Relaxed structures from a DFT study of As on Se's site at the Zn core of the 30° Shockley partial in ZnSe (F-43m)

They can include metastable forms and reference structures, such as a clean host or a free molecule. Learned potentials proposed many of the starting structures, and made any amorphous part.

Carriers that the clean core traps (288 Se and 288 Zn atoms, charge +1, net moment 1 μB), relaxed in r2SCAN:
576
Lattice="21.4935 -19.6491 0.9503 20.2659 19.6491 -1.1305 0 0 16.0278" pbc="T T T"
Se 11.009 9.381 -0.539
Zn 27.237 10.252 -0.521
Se 27.235 12.683 -0.48
Se 15.691 6.116 -0.381
Zn 24.955 6.972 -0.412
Se 17.988 9.386 -0.378
Se 24.936 9.411 -0.429
Zn 13.332 10.183 -0.44
Zn 20.302 10.209 -0.375
Se 13.357 12.658 -0.436
Se 20.315 12.663 -0.352
Zn 15.687 13.462 -0.362
Zn 22.63 13.497 -0.383
Zn 22.72 3.685 -0.269
Se 22.662 6.13 -0.35
Zn 18.004 6.929 -0.346
Se 22.669 15.947 -0.31
Zn 18.077 16.759 -0.266
Se 25.243 -0.425 -0.073
Zn 13.709 0.407 -0.06
Zn 20.6 0.406 -0.093
Zn 27.488 0.462 -0.094
Se 16.156 -3.691 0.137
Zn 18.447 -2.866 0.076
Zn 25.426 -2.883 0.118
Se 30.205 -3.629 0.23
Se 13.917 -6.968 0.33
Zn 30.185 -6.133 0.322
Zn 11.546 -2.881 0.286
Zn 9.289 -6.168 0.535
Se 9.275 -3.746 0.601
Zn 32.556 -2.917 0.572
Se 37.234 -3.721 0.662
Zn 4.723 -2.857 0.759
Se 39.696 -0.428 0.812
Se 4.832 -0.404 0.896
Se 32.775 -0.419 0.861
Zn 37.417 0.414 0.86
Zn 9.398 0.328 0.995
Zn 2.554 0.43 0.971
Se 37.584 2.862 1.06
Zn 5.121 3.682 1.202
Zn 33.083 3.79 1.202
Se 33.066 6.206 1.27
Zn 30.744 0.666 1.403
Se 9.815 2.777 1.362
Zn 7.517 6.904 1.4
Se 30.754 3.031 1.454
Se 12.165 6.052 1.532
Zn 28.41 7.027 1.459
Se 28.407 9.45 1.471
Zn 26.082 13.499 1.538
Zn 12.178 3.552 1.58
Se 26.13 6.157 1.588
Zn 14.482 6.889 1.61
Se 14.494 9.363 1.571
Se 21.465 9.394 1.626
Zn 16.814 10.183 1.623
Zn 23.772 10.225 1.582
Se 16.84 12.648 1.64
Se 23.772 12.668 1.611
Se 16.952 2.85 1.72
Se 23.895 2.856 1.743
Zn 19.25 3.67 1.743
Zn 26.158 3.722 1.661
Se 19.185 6.122 1.663
Zn 21.488 6.945 1.652
Zn 19.162 13.475 1.657
Se 19.213 15.933 1.729
Zn 21.538 16.775 1.707
Se 21.778 -0.421 1.927
Se 28.708 -0.41 1.934
Zn 17.145 0.403 1.908
Zn 24.059 0.412 1.912
Se 14.869 -0.428 1.951
Se 24.257 -16.767 2.112
Zn 19.643 -15.945 2.136
Se 19.625 -3.683 2.089
Se 26.638 -3.676 2.143
Zn 14.975 -2.875 2.132
Zn 21.926 -2.872 2.079
Se 19.703 -13.495 2.209
Se 26.662 -13.503 2.229
Zn 22.026 -12.672 2.191
Se 22.042 -10.216 2.21
Zn 17.415 -9.392 2.247
Zn 24.364 -9.409 2.227
Se 17.383 -6.948 2.224
Se 24.354 -6.945 2.189
Zn 26.674 -6.151 2.234
Zn 19.689 -6.133 2.176
Zn 28.961 -2.897 2.189
Zn 15.123 -12.645 2.293
Se 29.019 -10.259 2.316
Se 15.104 -10.213 2.327
Se 31.354 -6.953 2.346
Zn 12.748 -6.144 2.335
Se 12.7 -3.719 2.286
Zn 31.338 -9.442 2.4
Zn 10.459 -9.396 2.48
Se 10.445 -6.971 2.525
Zn 33.69 -6.182 2.512
Se 33.736 -3.701 2.577
Zn 8.137 -2.875 2.617
Se 5.828 -3.716 2.744
Zn 36.09 -2.905 2.669
Se 36.237 -0.437 2.848
Zn 40.862 0.419 2.825
Se 8.238 -0.496 2.893
Zn 6.016 0.39 2.924
Zn 33.995 0.467 2.89
Se 1.387 -0.415 2.959
Zn 36.48 3.716 3.076
Se 6.272 2.845 3.208
Se 34.153 2.891 3.187
Zn 31.911 7.02 3.291
Zn 8.668 3.521 3.386
Se 8.674 6.038 3.407
Se 29.59 6.231 3.449
Zn 29.553 3.824 3.473
Zn 10.991 6.884 3.514
Se 11.005 9.371 3.465
Zn 27.237 10.251 3.487
Se 27.233 12.68 3.527
Se 13.426 2.808 3.624
Se 15.686 6.105 3.623
Zn 24.954 6.972 3.596
Se 17.987 9.382 3.628
Se 24.936 9.41 3.579
Zn 13.329 10.18 3.565
Zn 20.301 10.207 3.632
Se 13.356 12.656 3.57
Zn 15.686 13.46 3.644
Zn 22.629 13.494 3.625
Se 27.333 2.887 3.67
Zn 15.729 3.643 3.697
Zn 22.722 3.685 3.739
Se 22.662 6.13 3.658
Zn 17.999 6.923 3.658
Se 20.314 12.661 3.655
Se 22.667 15.945 3.698
Zn 18.076 16.759 3.74
Se 20.435 2.853 3.76
Se 11.411 -0.521 3.907
Se 18.317 -0.419 3.927
Se 25.243 -0.426 3.934
Zn 13.638 0.348 3.932
Zn 20.602 0.406 3.916
Zn 27.488 0.463 3.912
Se 20.773 -16.777 4.131
Zn 23.106 -15.946 4.117
Se 16.152 -3.688 4.142
Se 23.117 -3.684 4.096
Zn 18.445 -2.867 4.083
Zn 25.426 -2.884 4.126
Se 23.173 -13.489 4.192
Zn 18.567 -12.665 4.221
Zn 25.504 -12.681 4.224
Se 18.568 -10.217 4.246
Se 25.529 -10.215 4.236
Zn 20.883 -9.401 4.214
Se 20.861 -6.947 4.183
Zn 16.213 -6.131 4.229
Zn 23.174 -6.143 4.185
Se 30.204 -3.626 4.237
Se 16.248 -13.492 4.284
Zn 13.942 -9.396 4.339
Zn 27.858 -9.42 4.301
Se 13.914 -6.963 4.331
Se 27.864 -6.941 4.253
Zn 30.187 -6.13 4.33
Zn 11.552 -2.873 4.325
Se 11.627 -10.205 4.465
Zn 9.281 -6.155 4.548
Se 9.264 -3.738 4.611
Zn 32.557 -2.917 4.579
Se 37.233 -3.722 4.668
Zn 4.72 -2.863 4.77
Se 39.698 -0.428 4.819
Se 4.814 -0.409 4.909
Se 32.769 -0.421 4.864
Zn 37.418 0.413 4.864
Zn 2.542 0.431 4.974
Se 37.585 2.861 5.067
Zn 5.108 3.687 5.196
Zn 33.081 3.796 5.213
Se 33.065 6.21 5.279
Zn 30.743 0.668 5.411
Se 9.903 2.78 5.446
Zn 7.51 6.919 5.374
Se 30.753 3.032 5.46
Se 12.186 6.098 5.538
Zn 28.41 7.025 5.466
Se 28.407 9.448 5.478
Zn 26.088 13.506 5.544
Zn 12.211 3.624 5.585
Se 26.13 6.156 5.595
Zn 14.505 6.91 5.615
Se 14.501 9.378 5.577
Se 21.466 9.395 5.633
Zn 16.821 10.191 5.628
Zn 23.773 10.228 5.589
Se 16.842 12.654 5.647
Se 23.777 12.673 5.619
Se 16.945 2.85 5.723
Zn 19.246 3.669 5.748
Zn 26.158 3.722 5.669
Se 19.182 6.121 5.67
Zn 21.487 6.946 5.659
Zn 19.164 13.477 5.663
Se 19.213 15.935 5.736
Zn 21.537 16.777 5.714
Zn 10.297 0.32 5.821
Se 23.896 2.855 5.751
Se 21.779 -0.421 5.935
Se 28.707 -0.409 5.941
Zn 17.134 0.403 5.911
Zn 24.059 0.412 5.92
Se 14.857 -0.429 5.953
Se 24.25 -16.766 6.118
Zn 19.644 -15.946 6.143
Se 19.625 -3.683 6.095
Zn 14.982 -2.871 6.145
Zn 21.926 -2.872 6.086
Se 19.704 -13.495 6.217
Se 26.658 -13.499 6.228
Zn 22.027 -12.673 6.2
Se 22.043 -10.216 6.218
Zn 24.365 -9.41 6.236
Se 17.382 -6.948 6.23
Se 24.355 -6.946 6.197
Zn 26.675 -6.152 6.244
Zn 19.689 -6.133 6.182
Se 26.638 -3.676 6.151
Zn 28.96 -2.896 6.197
Zn 15.123 -12.643 6.299
Se 29.018 -10.25 6.313
Se 15.103 -10.21 6.333
Zn 17.415 -9.392 6.254
Zn 12.752 -6.161 6.348
Se 12.712 -3.735 6.3
Zn 31.341 -9.444 6.404
Se 31.355 -6.954 6.352
Zn 10.459 -9.402 6.485
Se 10.446 -6.978 6.527
Zn 33.691 -6.184 6.519
Se 33.737 -3.701 6.585
Zn 8.155 -2.87 6.645
Zn 36.09 -2.904 6.676
Se 5.841 -3.704 6.753
Zn 40.863 0.419 6.834
Se 8.209 -0.442 6.862
Se 36.239 -0.437 6.854
Zn 5.974 0.457 6.909
Zn 33.994 0.46 6.888
Se 1.388 -0.413 6.97
Zn 36.478 3.715 7.082
Se 6.278 2.89 7.203
Se 34.153 2.886 7.191
Zn 31.909 7.023 7.301
Zn 8.668 3.647 7.368
Se 8.666 6.116 7.4
Zn 29.554 3.824 7.48
Se 29.59 6.232 7.457
Zn 11.002 6.897 7.528
Se 11.009 9.382 7.475
Zn 27.237 10.252 7.494
Se 27.236 12.683 7.534
Se 13.446 2.838 7.631
Se 15.691 6.116 7.633
Zn 24.954 6.972 7.603
Se 17.989 9.386 7.636
Se 24.937 9.411 7.585
Zn 13.333 10.184 7.574
Zn 20.302 10.209 7.639
Se 13.358 12.659 7.578
Zn 22.63 13.497 7.631
Se 27.333 2.888 7.678
Zn 15.753 3.658 7.711
Zn 22.72 3.685 7.745
Se 22.662 6.13 7.664
Zn 18.004 6.929 7.668
Se 20.315 12.663 7.662
Zn 15.688 13.462 7.652
Se 22.669 15.947 7.704
Zn 18.077 16.759 7.748
Se 20.433 2.853 7.765
Se 18.314 -0.419 7.93
Se 25.243 -0.425 7.942
Zn 20.6 0.406 7.922
Zn 27.488 0.463 7.919
Se 11.463 -0.467 7.967
Zn 13.709 0.407 7.954
Se 20.774 -16.777 8.139
Zn 23.108 -15.946 8.128
Se 23.116 -3.683 8.103
Zn 18.447 -2.866 8.09
Zn 25.425 -2.883 8.132
Se 23.176 -13.49 8.2
Zn 18.565 -12.665 8.227
Zn 25.511 -12.687 8.234
Se 25.531 -10.22 8.244
Zn 20.882 -9.401 8.221
Se 20.86 -6.947 8.189
Zn 16.215 -6.134 8.235
Zn 23.173 -6.142 8.191
Se 16.156 -3.691 8.151
Se 30.204 -3.628 8.244
Se 16.246 -13.492 8.29
Se 18.567 -10.217 8.252
Zn 13.943 -9.399 8.348
Zn 27.862 -9.432 8.312
Se 13.917 -6.968 8.344
Se 27.865 -6.948 8.261
Zn 30.187 -6.132 8.336
Zn 11.546 -2.881 8.3
Se 11.626 -10.203 8.475
Zn 9.29 -6.168 8.549
Se 9.275 -3.746 8.615
Zn 32.556 -2.917 8.586
Se 37.234 -3.721 8.676
Zn 4.723 -2.857 8.773
Se 39.696 -0.428 8.826
Se 4.832 -0.404 8.909
Se 32.771 -0.42 8.87
Zn 37.416 0.414 8.872
Zn 9.398 0.328 9.008
Zn 2.554 0.43 8.984
Se 37.584 2.862 9.073
Zn 5.121 3.682 9.215
Zn 33.083 3.792 9.217
Se 33.067 6.207 9.285
Zn 30.742 0.667 9.417
Se 9.815 2.777 9.376
Zn 7.517 6.904 9.414
Se 30.754 3.032 9.467
Se 12.165 6.052 9.546
Zn 28.411 7.026 9.474
Se 28.407 9.45 9.485
Zn 12.178 3.552 9.593
Se 26.13 6.157 9.602
Zn 14.482 6.889 9.624
Se 14.494 9.363 9.585
Se 21.465 9.394 9.64
Zn 16.814 10.183 9.636
Zn 23.772 10.225 9.596
Se 23.772 12.668 9.625
Zn 26.082 13.499 9.552
Se 16.952 2.851 9.734
Zn 26.158 3.723 9.676
Se 19.185 6.122 9.677
Zn 21.488 6.945 9.666
Se 16.84 12.648 9.654
Zn 19.162 13.474 9.671
Se 19.213 15.933 9.743
Zn 21.538 16.775 9.721
Se 23.896 2.856 9.757
Zn 19.25 3.67 9.758
Se 21.778 -0.42 9.941
Se 28.707 -0.41 9.947
Zn 17.144 0.403 9.922
Zn 24.059 0.412 9.927
Se 14.869 -0.428 9.965
Se 24.258 -16.767 10.126
Zn 19.643 -15.945 10.15
Se 19.625 -3.683 10.103
Zn 14.975 -2.874 10.146
Zn 21.926 -2.872 10.093
Se 19.703 -13.495 10.223
Se 26.662 -13.503 10.243
Zn 22.026 -12.672 10.205
Se 22.042 -10.215 10.224
Zn 24.364 -9.409 10.24
Se 17.383 -6.948 10.238
Se 24.355 -6.945 10.203
Zn 26.675 -6.151 10.248
Zn 19.689 -6.133 10.19
Se 26.638 -3.676 10.157
Zn 28.961 -2.897 10.203
Zn 15.124 -12.644 10.307
Se 29.019 -10.259 10.33
Se 15.104 -10.212 10.341
Zn 17.415 -9.391 10.261
Zn 12.748 -6.144 10.349
Se 12.7 -3.719 10.3
Zn 31.339 -9.442 10.413
Se 31.354 -6.953 10.36
Zn 10.458 -9.395 10.494
Se 10.445 -6.971 10.54
Zn 33.69 -6.182 10.527
Se 33.737 -3.701 10.592
Zn 8.137 -2.875 10.63
Zn 36.09 -2.904 10.683
Se 5.828 -3.716 10.758
Zn 40.862 0.419 10.839
Se 8.239 -0.496 10.906
Se 36.239 -0.437 10.862
Zn 6.016 0.39 10.938
Zn 33.994 0.46 10.895
Se 1.387 -0.415 10.973
Zn 36.479 3.715 11.09
Se 6.272 2.845 11.222
Se 34.153 2.886 11.199
Zn 31.911 7.02 11.306
Zn 8.668 3.52 11.4
Se 8.674 6.038 11.421
Zn 29.554 3.823 11.486
Se 29.59 6.231 11.463
Zn 10.99 6.883 11.528
Se 11.005 9.37 11.479
Zn 27.237 10.251 11.501
Se 27.233 12.68 11.541
Se 13.426 2.808 11.638
Se 15.686 6.105 11.637
Zn 24.955 6.972 11.61
Se 17.987 9.382 11.642
Se 24.936 9.41 11.593
Zn 13.329 10.178 11.579
Zn 20.301 10.207 11.646
Se 13.356 12.655 11.584
Zn 22.629 13.494 11.639
Se 27.333 2.887 11.684
Zn 15.729 3.643 11.711
Se 22.662 6.13 11.672
Zn 17.999 6.923 11.672
Se 20.314 12.661 11.669
Zn 15.686 13.46 11.657
Se 22.667 15.945 11.712
Se 20.435 2.853 11.774
Zn 22.722 3.685 11.753
Zn 18.077 16.759 11.754
Se 11.411 -0.521 11.921
Se 18.317 -0.419 11.941
Se 25.244 -0.426 11.948
Zn 13.638 0.348 11.946
Zn 20.602 0.406 11.93
Zn 27.489 0.463 11.926
Se 20.773 -16.777 12.144
Zn 23.107 -15.946 12.13
Se 23.117 -3.684 12.11
Zn 18.445 -2.867 12.097
Zn 25.426 -2.884 12.14
Se 23.173 -13.489 12.205
Zn 18.567 -12.666 12.235
Zn 25.504 -12.681 12.238
Se 25.529 -10.216 12.25
Zn 20.883 -9.401 12.228
Se 20.861 -6.948 12.197
Zn 16.213 -6.131 12.243
Zn 23.174 -6.142 12.198
Se 16.152 -3.688 12.156
Se 16.248 -13.493 12.298
Se 18.568 -10.218 12.26
Zn 27.858 -9.421 12.314
Se 13.914 -6.963 12.345
Se 27.864 -6.941 12.267
Zn 30.187 -6.13 12.344
Se 30.204 -3.627 12.251
Zn 11.552 -2.873 12.339
Zn 13.942 -9.395 12.353
Se 11.627 -10.205 12.48
Zn 9.281 -6.154 12.562
Se 9.264 -3.738 12.625
Zn 32.556 -2.916 12.593
Se 37.234 -3.722 12.682
Zn 4.72 -2.863 12.784
Se 39.698 -0.428 12.833
Se 4.814 -0.409 12.923
Se 32.772 -0.42 12.878
Zn 37.418 0.413 12.88
Zn 2.542 0.431 12.988
Se 37.586 2.862 13.081
Zn 5.108 3.686 13.21
Zn 33.083 3.793 13.224
Se 33.067 6.208 13.292
Zn 30.743 0.667 13.423
Zn 7.51 6.918 13.388
Se 9.903 2.78 13.46
Se 30.755 3.032 13.474
Zn 28.411 7.025 13.48
Se 28.407 9.448 13.491
Zn 12.211 3.624 13.599
Se 12.186 6.098 13.552
Se 26.13 6.156 13.609
Zn 14.505 6.909 13.629
Se 14.501 9.378 13.591
Se 21.466 9.395 13.647
Zn 16.821 10.191 13.642
Zn 23.773 10.228 13.603
Se 23.777 12.673 13.633
Zn 26.088 13.506 13.558
Se 16.945 2.85 13.737
Zn 26.159 3.722 13.683
Se 19.182 6.122 13.684
Zn 21.487 6.946 13.673
Se 16.842 12.654 13.661
Zn 19.164 13.477 13.677
Se 19.213 15.935 13.75
Zn 21.538 16.777 13.728
Zn 10.297 0.32 13.835
Se 23.896 2.855 13.764
Zn 19.246 3.669 13.762
Se 21.78 -0.421 13.948
Zn 17.134 0.403 13.925
Zn 24.06 0.412 13.934
Se 14.857 -0.429 13.967
Se 28.708 -0.409 13.955
Se 24.25 -16.766 14.131
Se 19.625 -3.683 14.109
Zn 21.926 -2.872 14.1
Zn 19.645 -15.945 14.157
Se 19.704 -13.495 14.231
Se 26.658 -13.499 14.242
Zn 22.028 -12.673 14.214
Se 22.043 -10.216 14.232
Zn 24.365 -9.41 14.249
Se 17.383 -6.948 14.244
Se 24.355 -6.946 14.211
Zn 19.689 -6.133 14.196
Se 26.638 -3.677 14.165
Zn 14.982 -2.87 14.159
Zn 28.961 -2.897 14.211
Zn 15.123 -12.643 14.313
Se 29.018 -10.251 14.327
Se 15.103 -10.211 14.347
Zn 17.415 -9.392 14.268
Zn 26.675 -6.152 14.258
Se 12.712 -3.735 14.314
Zn 31.341 -9.444 14.418
Se 31.355 -6.955 14.367
Zn 12.752 -6.161 14.362
Zn 10.459 -9.402 14.499
Se 10.446 -6.978 14.541
Zn 33.691 -6.182 14.533
Se 33.736 -3.701 14.599
Zn 8.155 -2.87 14.659
Zn 36.09 -2.905 14.69
Se 5.841 -3.704 14.767
Zn 40.863 0.419 14.848
Se 8.209 -0.442 14.877
Se 36.24 -0.438 14.869
Zn 5.974 0.457 14.923
Zn 33.996 0.46 14.904
Se 1.388 -0.413 14.984
Zn 36.48 3.716 15.096
Se 6.278 2.89 15.217
Se 34.154 2.886 15.205
Zn 31.91 7.021 15.313
Zn 8.667 3.647 15.382
Se 8.666 6.116 15.414
Zn 29.554 3.824 15.494
Se 29.59 6.232 15.471
Zn 11.002 6.896 15.542
Se 13.445 2.838 15.645
Se 27.334 2.887 15.692
Zn 15.753 3.658 15.725
Se 20.433 2.853 15.779
Se 18.314 -0.419 15.944
Se 11.463 -0.467 15.981
Zn 23.108 -15.947 16.142
Se 23.117 -3.683 16.117
Se 20.774 -16.777 16.153
Se 23.176 -13.49 16.214
Zn 18.565 -12.665 16.241
Zn 25.51 -12.687 16.248
Zn 20.882 -9.401 16.235
Se 20.86 -6.947 16.203
Zn 16.215 -6.134 16.249
Zn 23.173 -6.142 16.205
Se 16.247 -13.492 16.304
Se 18.567 -10.217 16.266
Se 25.53 -10.22 16.258
Zn 27.862 -9.434 16.326
Se 27.864 -6.95 16.275
Zn 13.943 -9.4 16.362
Se 11.626 -10.204 16.488
